HSE06 (partly with r²SCAN force constants) + T-matrix predicts that interstitial C in alpha-Al2O3 (R-3c) (charge +4) (remark: not checked against measurements; the defect's scattering is probably a little low; a charged defect's resonance can depend on the cell's size) has a lowest resonant phonon-scattering frequency (sharp or broad, from the scattering phase shifts) of 7.3 THz.
r²SCAN + T-matrix gives the point defect W_C in diamond (carbon) (charge state +2, W relaxed off-center) (remark: not checked against measurements) a lowest resonant phonon-scattering frequency (sharp or broad, from the scattering phase shifts) of 5.3 THz.
HSE06 (partly with r²SCAN force constants) + T-matrix gives the point defect Ca_Ge in zinc-blende GeSi (ordered approximant, charge state q = -2, with Ca off-centering) (remark: not checked against measurements; from a small supercell, whose images affect the defect strongly; the real, disordered material conducts heat much less well) a lowest resonant phonon-scattering frequency (sharp or broad, from the scattering phase shifts) of 1.9 THz.
r²SCAN + T-matrix gives the point defect Al_C in 3C-silicon carbide (charge state +3, 2 unpaired electrons, off-site Al resembling a vacancy-interstitial pair) (remark: not checked against measurements; the defect's scattering is probably a little low; a charged defect's resonance can depend on the cell's size; leaves out scattering by the defect's spin or reorientation) a lowest resonant phonon-scattering frequency (sharp or broad, from the scattering phase shifts) of 5.0 THz.
PBEsol (partly with r²SCAN force constants) + T-matrix gives the point defect Cu_i in GaN (gallium(III) nitride) (charge state +1) (remark: not checked against measurements; the defect's scattering is probably a little low; a charged defect's resonance can depend on the cell's size) a lowest resonant phonon-scattering frequency (sharp or broad, from the scattering phase shifts) of 2.7 THz.